Formula	Space group	Case	Method	Remark	Result
gas-phase dissociative electron attachment e⁻ + InH3(SMe2) → InH3⁻ + Me2S	-	-	CCSD(T)//ωB97X-D3(BJ)	not checked against measurements	thermodynamic threshold (T = 0 K) 0.10 eV
amorphous In-Ga mixed oxide with a molar In-to-Ga ratio of 1:5	-	O atom (bonded to 3 Ga; 2.65 Å from the defect) at an O vacancy (charge 0; the missing O was bonded to 3 Ga; nearest metals Ga at 1.5 Å, Ga at 1.8 Å, Ga at 2.1 Å, Ga at 3.2 Å and Ga at 3.5 Å)	r²SCAN	not checked against measurements; a learned potential made the glass; with the core hole its sign may differ	O 1s binding energy shift without final-state effects, relative to the O average in the defect-free film 0.04 eV; defect-induced initial-state shift in the O 1s binding energy of the same atom -0.54 eV
amorphous Ga-Zn mixed oxide with a molar Ga-to-Zn ratio of 1:1	-	O atom (neighbours Ga at 1.80 Å (which has 4 O), Ga at 1.89 Å (5 O), Ga at 1.94 Å (3 O); 3.1 Å from the defect) at an O vacancy holding one H (charge -1; as H on metal; the missing O was bonded to 2 Ga and 2 Zn; nearest metals Ga at 1.5 Å, Ga at 1.6 Å, Zn at 1.9 Å, Zn at 2.4 Å and Zn at 2.9 Å)	LAK on r2SCAN geometries	such values missed their lab check; a learned potential made the glass; metals trap two of the electrons, and in HSE06 such forms are almost never as stable as charge +1	¹⁷O QCC (C_Q) 4.81 MHz; η (EFG) 0.46
Mo	Im-3m	pair of substitutional aluminum (replacing molybdenum) and interstitial nitrogen atoms, 108-atom host supercell	RPBE on rescaled r2SCAN geometries	not checked against measurements; the interaction reaches far, so further shells and periodic images may matter; only an order of magnitude, with no vibrational entropy	common logarithm of the equilibrium pair formation constant at 100 °C (pairs over the product of unbound solutes, each normalised per host atom, at infinite dilution) 8.3; common logarithm of the equilibrium pair formation constant at 400 °C (pairs over the product of unbound solutes, each normalised per host atom, at infinite dilution) 4.7
SiCH3 adsorbed on the O-precovered (14.5 nm⁻²), Si-terminated (112) surface of tetragonal MoSi2	-	1.24 nm² of surface per periodic cell	rev-vdW-DF2	this method missed its lab check on clean surfaces; the surface itself rearranges; the layer rearranges into a higher form than its reference, and a lower one may exist; the layer has a lower arrangement that the search missed; may include a further rebuilding of the surface	E_f [CH4(g)/SiH4(g)/H2(g) reference] 1.13 eV; change in E_ads with respect to the pristine surface (positive = less strongly bound) 1.30 eV
fluorine substituting for oxygen in amorphous indium gallium zinc oxide (In:Ga:Zn = 3:2:1)	-	Fermi level at E_c, reference states 1/2 F2 and 1/2 O2, first shell of the O site before defect formation: Ga 1.87 Å, Zn 2.04 Å, Zn 2.09 Å, In 2.10 Å	HSE	a learned potential made the glass; not checked against measurements; one site in one model	energy required to form the defect in charge state +1 -0.54 eV; energy required to form the defect in charge state -1 1.42 eV
a-In–Ga–Zn–O with cation ratio In:Ga:Zn = 1:1:2	-	H atom (of a hydroxyl; nearest O at 0.991 and 1.62 Å; its O has Zn at 1.93 Å (which has 4 O), Ga at 1.99 Å (5 O)) at interstitial H (charge -1; as a hydroxyl; nearest metals Zn at 2.3 Å, Zn at 2.3 Å, Ga at 2.5 Å, Ga at 2.8 Å and In at 3.0 Å)	HSE06 on r2SCAN geometries	such values missed their lab check, which had only other elements; a learned potential made the glass; metals trap two of the electrons, and in HSE06 such forms are almost never as stable as charge +1	C_Q(²H) 0.208 MHz; η (EFG) 0.05
gas-phase reaction Zr(OMe)3(OiPr) → Zr(OMe)2(OiPr) + OMe	-	-	r2SCAN-D4//PBE0-D3(BJ)	not checked against measurements	bond dissociation enthalpy at 298 K 443.2 kJ mol⁻¹
C2H4 on partially silylated alpha-cristobalite SiO2(101) with 2.4 OSiMe3 and 2.4 OH per nm²	-	molecular adsorbate, areal density 0.61 nm⁻²	rev-vdW-DF2//r2SCAN+rVV10	not checked against measurements; one of several forms of this termination	adsorbate binding energy E_b (more negative = stronger binding) -0.29 eV
interstitial O near the interfaces of the HfO2/SiO2/Si(110) structure	-	0.7 Å into the amorphous SiO2 from interface 3, the second interface of SiO2 with HfO2, bonded to 1 Hf + 1 O at charge 0, bonded to 3 Hf at charge -2, Fermi level at the VBM of Si, against O2 molecules	r²SCAN	one site in one model; a lower state of another sort isn't counted; not checked against measurements	formation energy of the 0 charge state 1.69 eV; formation energy of the -1 charge state 0.11 eV
gaseous InMe2(NHtBu)	-	name: (tert-butylamido)dimethylindium	ωB97M-V//ωB97X-D3(BJ)	-	In 5p character of the excess-electron orbital in the relaxed anion 41 %; In 5s character of the excess-electron orbital in the relaxed anion 21 %; C 2p character of the excess-electron orbital in the relaxed anion 10 %; N 2p character of the excess-electron orbital in the relaxed anion 8 %; H 1s character of the excess-electron orbital in the relaxed anion 5 %; contribution from outside the free atoms' occupied shells to the extra electron's orbital in the optimised anion 11 %
non-crystalline AlOF	-	ligand transfer F* + SiCl2(CH3)2 → Cl* + SiFCl(CH3)2, which hands Cl to a top Al atom (originally bonded to 4 F and 2 O), simulation cell with a 1.39 nm² cross-section parallel to the surface	RPBE//r2SCAN+rVV10	not checked against measurements; one site of one small amorphous model; the starting site has a lower form	adsorption energy before reaction (negative if bound) 0.12 eV; reaction energy at infinite separation of both reactants and products 0.03 eV; reaction energy before product desorption, relative to the separated reactants -0.12 eV; desorption energy of the product molecule 0.15 eV
low-density amorphous InGaZnO4 (4.75 g/cm³)	-	Ga atom (neighbours O at 1.86, 1.86 and 1.86 Å; H at 1.54 Å; nearest metal Zn at 3.16 Å; 1.54 Å from the defect) at an O vacancy holding two H (charge 0; as two H on metals; the missing O was bonded to 2 In, 1 Ga and 1 Zn; nearest metals Zn at 2.0 Å, Ga at 2.4 Å, In at 2.5 Å, In at 2.5 Å and Ga at 3.3 Å)	LAK on r2SCAN geometries	such values missed their lab check; a learned potential made the glass	NQCC C_Q for Ga-71 -19.6 MHz; η (EFG) 0.61
clean (110) surface of tantalum	-	surface Ta atom (bonded to 10 Ta, and to 2 Cl and Al of the adsorbate; 0.2 Å above the adsorbate-free surface's top heavy atom) beside reacted AlCl3 (split into Al (on Ta) and 3 × Cl (on Ta)), surface coverage 0.81 nm⁻²	RPBE ΔSCF on r2SCAN+rVV10 geometries	its lab check passed, but had no case like this; other products may be lower	tantalum 4f7/2 electron binding energy below the Fermi level after calibration against a single experimental peak 22.37 eV; Ta 4f7/2 binding energy shift relative to the substrate peak 0.80 eV
fcc Cu(111) / bcc W(110) junction	-	stack order bottom → top, 10:8 coincidence-lattice match, strained by at most 1.2%, twist angle 6° between consecutive crystals' close-packed rows	RPBE	the same calculation in r2SCAN missed its lab check; an idealized interface	W_ad (W on Cu) 3.07 J m⁻²
gas-phase reaction HfCl4 + Si(CH3)(OSiH3)3 → Hf(CH3)Cl3 + SiCl(OSiH3)3	-	second reactant: a molecular model of a methyl; surface modeled: a low-k organosilicate	r2SCAN-D4//ωB97X-D3(BJ)	not checked against measurements; another of the model's groups binds in the highest saddle, which may lie too low	enthalpy barrier at 298 K with respect to the free reactants on the singlet potential energy surface 132.2 kJ mol⁻¹